When the reaction Mg-O-H* + Zr(NMe2)4 → Mg-O-Zr(NMe2)3* + HNMe2 (next cycle's ligand exchange; following O-H* + MgCp2 → O-Mg(C5H5)* + CpH and then O-Mg(C5H5)* + H2O → O-Mg(OH)* + CpH; the grafted Mg is bonded to two O and one OH of the surface) on hydroxylated α-cristobalite SiO2(101) (single silanols, 4.9 OH/nm²) (1.63 nm² cell) is calculated with HSE06-D3(BJ)//r²SCAN+rVV10 (remark: not checked against measurements; includes a rearrangement of the surface; the starting surface has a lower form), the reactant adsorption energy (negative if bound) is -2.00 eV.

We ran rev-vdW-DF2//r²SCAN+rVV10 on the reaction O-H* + AlMe2(OiPr) → O-AlMe(OiPr)* + CH4 (first ligand exchange) on OH/H-terminated Si(100)-(2×1) (one of each per dimer, all OH on the same side of the dimer row) (1.18 nm² cell) (remark: not checked against measurements) and found that its reactant adsorption energy (negative if bound) is -1.63 eV, its reaction energy after byproduct desorption, relative to the separated reactants is -2.10 eV, its energy of the separated products relative to the separated reactants for the best site identified is -2.49 eV, its reaction energy from isolated reactants to adsorbed products (before desorption) is -2.26 eV and its energy required to desorb the gaseous product is 0.16 eV.